DFT results

r2SCAN molecular dynamics run on (110) surface of GaAs, initially bare, with 3.0 chlorine atoms added per square nanometer, recoil ejection of GaCl from the surface, collective outward surface-normal recoil of 5.882 eV on GaCl with its co-shared ligands, 3 Ga-As and 1 Cl-Ga substrate bonds, Ga 1.91 Å below the highest atom, 1.35 nm² cell, 0 K, one trajectory finished: kinetic energy of the GaCl centre-of-mass motion normal to the surface after 232.96 fs = 0.30 eV